Calculated properties

1. AlInAsSb [Pmm2]: PET-OMAD-S+D3(BJ) (machine-learned potential) energy of mixing ΔE_mix (reference states: In2AsSb and Al2AsSb, both in space group P-4m2) 6.710 meV per atom
2. wolframite-type MnMoO4 [P2/c]: vdW-DF-C09 (remark: not the ground state) computed HOMO-LUMO gap 0.000 eV